Calculated properties

1. Tl2FeBr2F2 in No. 12: r2SCAN+U+rVV10 hole effective mass along b 4.3 m_e
2. LiCuIn2S4 in No. 82: r2SCAN formation energy -0.88 eV/atom